crystal  space group  system  method  result
Pt2AuZn7  P3m1  -  SevenNet-0 (machine-learned potential)  formation enthalpy -0.30 eV per atom
Zn3CdO8  R-3  -  HSE06 hybrid DFT  formation enthalpy -0.73 eV per atom
Cs2Zn7CdP2As4  Fmm2  -  DFT (PBEsol)  formation enthalpy -0.27 eV per atom
Sc12InAl3  P4/mmm  Ge substituting for Al (site 2 of 2), 1 in 6  r2SCAN meta-GGA  electronic DOS in a window of about ±0.4 eV centered on the Fermi energy 1.338 states/eV per atom